| Crystal | Symmetry | System | Theory | Remark | γ_surf [J m-2] |
|---|---|---|---|---|---|
| V3Cr5 | P4/mmm | (110) surface, 10.1 Å film | MS-B86bl | doubtful: it includes the strain energy of another functional's geometry | 3.25 |
| Al5AgNi4 (101) | P4/mmm | thickness t = 11.3 Å | r2SCAN+rVV10 | - | 2.36 |
| PdRb2H2 (001) | I4/mmm | thickness t = 19.0 Å | DFT (r2SCAN) | - | 0.11 |
| LiZrRhSn | F-43m | (110) surface, 9.0 Å film | N12 | doubtful: it includes the strain energy of another functional's geometry | 1.96 |
| WAlN2 | P3m1 | (11-20) surface, 4.5 Å film | DFT-PBEsol | - | 1.93 |
| LaYCu2 | Fm-3m | (110) surface, 5.0 Å film | hybrid DFT (HSE06) | doubtful: it includes the strain energy of another functional's geometry | 0.89 |
| tolovkite (IrSbS) | P213 | (001) surface, 9.0 Å film | r2SCAN+rVV10 | - | 1.50 |
| In3GaAs4 | P3m1 | (11-20) surface, 10.5 Å film | PBEsol+D3(BJ) | doubtful: it includes the strain energy of another functional's geometry | 0.70 |
| Ag2GeSTe2 | Cmc21 | (010) surface, 10.9 Å film | hybrid DFT (HSE06) | - | 0.17 |
| orthorhombic yttrium nickelate perovskite (100) | - | thickness t = 11.0 Å | r2SCAN+rVV10 | - | 1.77 |
| Mn6Nb7 (10-11) | R-3m | thickness t = 8.4 Å | DFT (r2SCAN) | - | 2.35 |
| PdBaO3 (100) | C2/m | thickness t = 4.9 Å | DFT-PBEsol | - | 0.54 |